ytterbium niobium oxide (YbNb<sub>2</sub>O<sub>6</sub>) (P4/mmm) was studied in LAK (remark: 4f levels left out), where its calculated electronic band gap equals 2.02 eV.